trinickel silicide (space group Pm-3m, No. 221), one H atom captured by the Ni monovacancy | PBEsol on rescaled r²SCAN geometries (remark: not checked against measurements) | base-10 logarithm of the number of vacancies per host atom needed to bind half of the hydrogen atoms at 100 °C -6.9 | base-10 logarithm of the number of vacancies per host atom needed to bind half of the hydrogen atoms at 400 °C -4.2 | base-10 logarithm of the number of vacancies per host atom needed to bind half of the hydrogen atoms at 800 °C -3.0
silicon carbodiimide nitride (space group Aea2, No. 41), Mg-for-Si substitution | r2SCAN | no. of unpaired electrons for defect charge -1 1 | no. of unpaired electrons for defect charge -2 0.0
zirconium oxide (space group P4_2/nmc, No. 137), Cu in an interstitial position | DD-RSH-CAM | shortest Cu–O separation, defect charge +3 1.91 Å | shortest Cu–O separation, defect charge +2 1.94 Å | shortest Cu–O separation, defect charge +1 2.09 Å | shortest Cu–O separation, defect charge -1 2.03 Å
Si–H bond cleavage in Si(OH)2F-H by HF2⁻ in aqueous solution, 3 further explicit waters, etchant at 1 mol/L, associative path | LC-ωPBE-D3(BJ)/SMD//B3LYP-D4 (remark: this method missed its lab check) | ΔG of the reactant complex vs. separated reactants (25 °C) 9.6 kJ/mol | Gibbs free energy of the first transition state (Si-F bond formation) relative to the separated reactants at 25 °C 28.3 kJ/mol | free energy ΔG of the reaction intermediate referenced to infinitely separated reactants (adduct, 25 °C) 9.0 kJ/mol | free energy of the Si–H cleavage/H-transfer transition state TS2 at 25 °C relative to the reactants at infinite separation 63.9 kJ/mol | relative Gibbs energy of the post-reaction complex (25 °C, separated reactants as zero) -88.3 kJ/mol
α-titanium, Cu–vacancy pair, in the lowest form on its migration path | r2SCAN (remark: a rival form or path lies close; the same calculation in PBEsol missed its lab check) | Ω_rel -11.5 Å3
the reaction SiH3OC(CH3)(CHC(CH3)(O))* → SiH2OC(CH3)(CHC(CH3)(O))* + H* on Mo(321) | RPBE//rev-vdW-DF2 (remark: not checked against measurements; a lower, chelated state may have been missed) | ΔE of reaction with adsorbates at infinite separation -0.82 eV
glassy Ga2O3, O atom (neighbours Ga at 1.83 Å (which has 4 O), Ga at 1.91 Å (5 O), Ga at 1.94 Å (5 O)), defect-free, quenched sample 3 | r²SCAN ΔSCF (remark: not checked against measurements; a learned potential made the glass) | O 1s core-level binding energy shift relative to the O average in the defect-free film -0.26 eV
heterophase boundary joining fcc Ir(111) to C40-structured TaSi2(0001), listed from the bottom up, matched at 3:1 surface cells, strained by up to 0.7%, close-packed rows parallel | LAK + Landauer transport (remark: the same calculation in r2SCAN missed its lab check on sharp joins of pure metals; an idealized interface) | RA product 2.43 fΩ m² | mean electron reflectance for upward incidence from the lower Ir 87.0 % | R̄ (incident from the upper TaSi2) 29.9 % | Landauer conductance per unit cross-sectional area 0.2401 ×10¹⁵ S/m²
pristine Ru(0001), reaction Ru(EtCp)2 → C14H17Ru* + H* (by C-H scission; Ru(EtCp)2 = bis(ethylcyclopentadienyl)ruthenium) at a full inhibitor layer of hexafluoroacetylacetone (enol) (bound by Hhfac → C5HO2F6* + ½ H2; 2.5 per nm²), less one molecule per cell,, 1.57 nm² cell, gas at 10 Pa | transition-state theory on rev-vdW-DF2//r²SCAN+rVV10 (remark: not checked against measurements; with estimated vibrations) | log10[k(250 °C)/s⁻¹] for the adsorbed precursor state reacting 12.8 | log10 of the back-reaction rate constant in s⁻¹ at 250 °C 10.1 | log10 of the fraction of impinging molecules that react at 250 °C 0.0
Si3Ge (P-4m2) with P on 1.56% of the Ge sites (1.9×10²⁰ cm⁻³), ordered alloy, periodic array of neutral dopants, at the undoped r2SCAN lattice, no spin-orbit coupling | TASK on r²SCAN geometries (remark: the same calculation in HSE06 missed its lab check) | calculated energy gap change due to doping, between the band edges of host character -0.030 eV
stack of MoSe2, MoSe2 and WSe2 (bottom to top) in AbA BcB CaC stacking, sites lettered from the bottom, anions in capitals, strained to a common lattice | optB86b-vdW (remark: not checked against measurements) | lattice parameter a 3.293 Å | interlayer binding energy per van der Waals gap 24.89 meV/Å^2 | change in electrostatic potential from the bottom vacuum to the top vacuum -63.7 mV | 2D sheet polarization normal to the plane (positive toward the top) -0.564 pC/m
gaseous NiMe2, name: dimethylnickel | PBE0-D3(BJ)//ωB97X-D3(BJ) (remark: not checked against measurements) | vertical photodetachment energy of the anion 1.56 eV
O vacancy near the interface of SiO2 on polar GaN surfaces, 0.7 Å into the amorphous SiO2 from interface 1, the Ga face, (0001), of GaN against SiO2, total charge +2, reaction: H in the O vacancy + H on a nearby anion → the vacancy + H2 | r2SCAN (remark: one path at one site in one model; the reactants have a lower arrangement; not checked against measurements) | activation energy of the forward reaction 1.59 eV | energy of the final state relative to the initial state 0.60 eV
gas-phase ion-pair formation e⁻ + Hdmamp → CH2NMe2⁺ + (CH3)2COH⁻ + e⁻, parent molecule: 1-dimethylamino-2-methyl-2-propanol | r²SCAN-D4//ωB97X-D3(BJ) (remark: not checked against measurements) | Eth (thermochemical, 0 K) 8.68 eV
bare Al(111) surface, Cl atom (bonded to 2 Al of the surface) of the adsorbed product of the step MoCl4* → MoCl3* + Cl* (earlier: MoCl5 dissociates at its bond to Cl), coverage 0.91 per nm² | r²SCAN+rVV10 (remark: the product may have lower forms) | closest Cl–Al contact distance to the surface 2.34 Å | maximum bond length r_max(Cl–Al_surf) 2.37 Å | height z (z = 0 at the top heavy atom of the adsorbate-free surface) 2.1 Å
Y5Ge3 (space group P6_3/mcm, No. 193), r2SCAN structure | LAK | areal ballistic conductance for transport normal to the (0001) plane 0.195 ×10¹⁵ S/m² | areal ballistic conductance for transport normal to the (10-10) plane 0.152 ×10¹⁵ S/m² | areal ballistic conductance for transport normal to the (11-20) plane 0.151 ×10¹⁵ S/m² | areal ballistic conductance for transport normal to the (10-11) plane 0.187 ×10¹⁵ S/m²
glassy InGaZnO4, Ga atom (neighbours O at 1.84, 1.85 and 1.87 Å; H at 1.59 Å; nearest metal Zn at 2.69 Å; 1.59 Å from the defect) at an O vacancy holding two H (charge 0; as two H on metals; the missing O was bonded to 1 In, 1 Ga and 1 Zn; nearest metals Ga at 1.9 Å, Zn at 2.3 Å, In at 2.5 Å, Ga at 2.8 Å and Ga at 3.1 Å) | HSE06 on r²SCAN geometries (remark: such values missed their lab check; a learned potential made the glass; includes a lasting rearrangement of the glass) | ⁷¹Ga quadrupolar coupling constant C_Q -14.5 MHz | electric field gradient asymmetry parameter 0.69
bare alpha-Al2O3 (0001), F atom (in F5Mo; bonded to Mo; one of 2 alike) of the adsorbed product of the step MoF6 → MoF5* + F*, coverage 0.73 per nm² | r²SCAN+rVV10 (remark: the product may have lower forms) | F–Mo bond length 1.84 Å | height z (z = 0 at the top heavy atom of the adsorbate-free surface) 3.1 Å
bare TiN(100) slab, reaction Ru(PhEt)(Et-chd) → Ru(PhEt)* + Et-chd* (Ru(PhEt)(Et-chd) = (1-ethyl-1,4-cyclohexadiene)(ethylbenzene)ruthenium) at a full inhibitor layer of trimethoxy(propyl)silane (bound by Si(nPr)(OMe)3 → SiC5H13O2* + CH3O*; 1.7 per nm²), 1.78 nm² cell | optB88-vdW//r²SCAN+rVV10 (remark: not checked against measurements; from a constrained structure, not a true saddle; its electronic state is in doubt) | transition-state energy relative to the separated reactants 3.44 eV | surface reaction barrier starting from the adsorbed state 4.32 eV | ΔETS, inhibited minus uninhibited surface, each at its best site 3.46 eV
isolated neutral P–Ta diatomic system, lowest electronic state found, relative to the separate atoms | scalar-relativistic LDA (remark: not checked against measurements) | interaction potential at an internuclear distance of 0.25 Å 10172.6 eV | interaction potential at an internuclear distance of 0.3 Å 6459.4 eV | interaction potential at an internuclear distance of 0.35 Å 4314.9 eV | interaction potential at an internuclear distance of 0.4 Å 2994.4 eV | interaction potential at an internuclear distance of 0.45 Å 2125.9 eV | interaction potential at an internuclear distance of 0.5 Å 1527.4 eV
gaseous SnEtCl3, name: trichloro(ethyl)tin | ωB97M-V without VV10//ωB97X-D3(BJ) (remark: not checked against measurements) | mean static electronic polarisability 15.6 Å3
an isolated pair of neutral Na and Mn atoms, lowest electronic state found, relative to the separate atoms | scalar-relativistic LDA (remark: not checked against measurements) | interaction potential at an internuclear distance of 0.45 Å 771.1 eV | interaction potential at an internuclear distance of 0.5 Å 556.9 eV | interaction potential at an internuclear distance of 0.6 Å 313.7 eV | interaction potential at an internuclear distance of 0.7 Å 193.2 eV | interaction potential at an internuclear distance of 0.8 Å 125.3 eV | interaction potential at an internuclear distance of 0.9 Å 81.42 eV
gas-phase dissociation RuO2H2⁺ (rearranged) → RuO2H⁺ (rearranged) + H | ωB97M-V//ωB97X-D3(BJ) (remark: not checked against measurements; unsure, as CCSD(T) disagrees) | ΔE of dissociation at 0 K 1.44 eV
Si(111), with one H on each top Si atom, etch step (*Si)3Si• + CH2F2(g) → (*Si)3SiF + CH2F(g) (the dangling bond taking F from CH2F2), 1.15 nm² cell | HSE06-D3(BJ)//r²SCAN+rVV10 (remark: not checked against measurements) | initial-state adsorption energy Ead (negative for binding) -0.17 eV | ΣE(isolated products) − ΣE(isolated reactants) -0.47 eV | reaction energy from separated reactants to adsorbed products -0.62 eV | desorption energy of the gas-phase product 0.15 eV
aqueous reaction of H3PO4 with Si(NHSiH3)2(NH2)–NH2 (a molecular model of silicon nitride) to cleave the Si–N linkage, 3 further explicit waters, etchant at 1 mol/L, associative path | r²SCAN-D4/SMD//B3LYP-D4 (remark: this method missed its lab check) | ΔG of the reactant complex vs. separated reactants (25 °C) -10.8 kJ/mol | ΔG at 25 °C from the separated reactants to the first transition state (Si–O bond formation with hydrogen transfer) 10.9 kJ/mol | free energy ΔG of the reaction intermediate referenced to infinitely separated reactants (adduct, 25 °C) -55.3 kJ/mol | free energy of the second transition state (Si–N bond breaking) relative to the isolated reactants at 25 °C -37.9 kJ/mol | relative Gibbs energy of the post-reaction complex (25 °C, separated reactants as zero) -118.9 kJ/mol
a 5-layer stack of InSe in AbbA CaaC AbbA CaaC AbbA stacking, sites lettered from the bottom, anions in capitals | rev-vdW-DF2 (remark: not checked against measurements) | difference in mean electrostatic potential at the atomic sites (layer 2 minus layer 1, counted from the bottom) 31.8 mV | difference in mean electrostatic potential at the atomic sites (layer 3 minus layer 2, counted from the bottom) -9.2 mV | difference in mean electrostatic potential at the atomic sites (layer 4 minus layer 3, counted from the bottom) 9.2 mV | difference in mean electrostatic potential at the atomic sites (layer 5 minus layer 4, counted from the bottom) -31.8 mV
β-Si3N4(0001) functionalized with NH2 at 6.0/nm² and NH at 6.0/nm², band of the antisymmetric N-H stretch of NH2 bonded to Mo (one mode per cell) at the reacting site after the step N-MoCl4* + NH3 → N-MoCl3(NH2)* + HCl (earlier: MoCl5 binds at N-H and loses Cl as HCl; one surface proton had also moved), 1.5 nm² cell | rev-vdW-DF2 (remark: the product may have lower forms) | average interatomic distance in the bonds that stretch 1.023 Å
gas-phase dissociative electron attachment e⁻ + ReO(NMe2) → Re(NMe2) + O⁻ | r²SCAN-D4//ωB97X-D3(BJ) (remark: not checked against measurements) | Eth (thermochemical, 0 K) 5.92 eV
O-deficient, Sc-doped monoclinic Hf0.5Zr0.5O2 (P21/c), 6.25% of cation sites holding Sc and 1.56% of O sites empty for charge neutrality, clamped to the polar phase's (001) plane at +1% biaxial strain, in its own lowest orientation, one quasi-random Hf15Zr15Sc2O63 cell | r2SCAN (remark: not checked against measurements) | film energy relative to the polar orthorhombic phase (Pca2_1) film -49.6 meV per formula unit
amorphous Ga-Zn-O with Ga:Zn = 1:5, O atom (neighbours Ga at 1.86 Å (which has 3 O), Zn at 2.01 Å (4 O), Zn at 2.04 Å (4 O), Zn at 2.05 Å (4 O); 2.9 Å from the defect) at an O vacancy (charge +1; the missing O was bonded to 2 Ga and 1 Zn; nearest metals Ga at 1.6 Å, Zn at 2.0 Å, Ga at 2.9 Å, Zn at 3.0 Å and Ga at 3.4 Å) | r2SCAN (remark: not checked against measurements; a learned potential made the glass; this form is never the stable one in HSE06) | Fermi contact coupling A_iso of ¹⁷O -51.1 MHz | ¹⁷O hyperfine coupling Axx (smallest-magnitude principal value) -39.0 MHz | intermediate-magnitude principal component of the oxygen-17 hyperfine interaction -39.3 MHz | largest-magnitude principal value of the ¹⁷O hyperfine tensor -75.0 MHz
fourth transition state in the aqueous cleavage of the Si-O bond of Si(OH)3-OSiH3 (a cluster model of SiO2) by water, 3 further explicit waters, in pure water, associative path; at this point: Si-O breaks | B3LYP-D4/C-PCM | length of the Si–O bond to the leaving group 2.267 Å | magnitude of the imaginary frequency ν‡ 163 cm^-1
2H-molybdenum ditelluride, Si in an interstitial position, with the pure elements as reservoirs | rev-vdW-DF2 with HSE06 band edges (remark: a lower state may be missing; not checked against measurements) | formation energy (EF = Eg/2) 1.06 eV | stable charge state q at midgap EF 0.00 e